DFT results

compound & space group & functional & result \\
\hline
AgAu2Cu2 & C2/m, monoclinic & optB88-vdW & DOS near EF (about ±0.4 eV) 0.280 states/eV per atom \\
CuO & Pnma, orthorhombic & optB86b-vdW+U & DOS near EF (about ±0.4 eV) 0.530 states/eV per atom \\
TiZr3Cu2 & P4mm, tetragonal & r2SCAN+D3(BJ) & DOS near EF (about ±0.4 eV) 0.701 states/eV per atom \\
MoW2Mn6Pt3 & C2/m, monoclinic & SOGGA11 & DOS near EF (about ±0.4 eV) 0.983 states/eV per atom; DOS spin polarization near EF -15.53 %; largest atomic spin magnetic moment 0.924 μ_B \\